Q: What does HSE give for the neutral V_Hf defect in CrHfN3Ti (space group P3m1, no. 156) (24-atom simulation cell) (remark: not the ground state)?
A: The density of states within about 0.4 eV of the Fermi energy is 0.176 states/eV per atom, the DOS spin polarization near E_F is -14.84 % and the largest atomic spin magnetic moment is 2.594 μ_B.

Task: estimate the r²SCAN result for the (100) CoHfSi surface (space group P4/nmm, no. 129) (11.1 Å thick).
Answer: calculated energy band gap 0.00 eV

Q: What does HSE give for the (11-20) CuGaSr2 surface (space group R3m, no. 160) (6.5 Å thick) (remark: doubtful: it includes the strain energy of another functional's geometry)?
A: The γ_surf is 0.62 J/m2.

Q: What does HSE give for the neutral V_W defect in MoO12W4 (space group I4/mmm, no. 139) (34-atom supercell, referenced to the pure elements) (remark: doubtful: it includes the strain energy of another functional's geometry)?
A: The E_f is -2.92 eV.

Q: What does PBEsol+DMFT give for La3Mn2O14Sb3 (space group R-3m, no. 166)?
A: The long-time d-shell moment in the paramagnet (maximum over sites) is 4.851 μ_B and the highest instantaneous on-site magnetic moment of the d electrons is 4.867 μ_B.

Task: estimate the r2SCAN-L result for the K_Eu defect in EuInPt4 (space group F-43m, no. 216) (substituted fraction x = 1/4) (remark: doubtful: it includes the strain energy of another functional's geometry).
Answer: ΔE_sub 2.59 eV

Q: What does r²SCAN give for Sr3Ca3HfO8 (space group C2/m)?
A: The θ_D from elastic constants is 482.3 K.

Task: estimate the GGA-PBEsol result for Cs2PtI2Br2 (space group Pmm2).
Answer: θ_D from elastic constants 100.3 K

Task: estimate the HSE result for a (11-20) film of AgCu2 (about 8 Å thick ({211} on the underlying cubic axes)).
Answer: E_vac − E_F 4.25 eV

Q: What does HISS give for MoRuV2 (space group P4/mmm, no. 123)?
A: The density of states within about 0.4 eV of the Fermi energy is 0.340 states/eV per atom.

Q: What does vdW-DF2 give for the neutral Hg_i defect in CdHg6Te7 (space group R3m, no. 160) (42-atom supercell, referenced to the pure elements) (remark: doubtful: it includes the strain energy of another functional's geometry)?
A: The E_f is 2.66 eV.

Q: What does GGA-PBEsol give for the (101) AlB2Fe2 surface (space group P4/mbm, no. 127) (8.8 Å thick)?
A: The average nearest-neighbour interatomic distance is 1.969 angstrom, the film thickness measured between the outermost atomic centers is 8.041 angstrom and the minimum atomic pair distance r_min is 1.737 angstrom.

Task: estimate the HISS result for AlRu2Sc3 (space group P4/mmm, no. 123).
Answer: calculated energy band gap 0.00 eV

Task: estimate the r2SCAN+rVV10 result for a neutral Zn vacancy in YZnGeN3 (space group Cc) (36-atom cell).
Answer: net spin magnetisation per cell 2 μ_B and largest atomic spin magnetic moment 0.588 μ_B

Task: estimate the LDA result for the (010) C2NTe3Y6 surface (space group C2/m, no. 12) (16.9 Å thick) (remark: doubtful).
Answer: E_vac − E_F 3.21 eV

Q: What does GGA-PBEsol give for the Ge_Bi defect in a sheet of BiCuZn (substituted fraction x = 1/8)?
A: The ΔE_sub is 0.51 eV.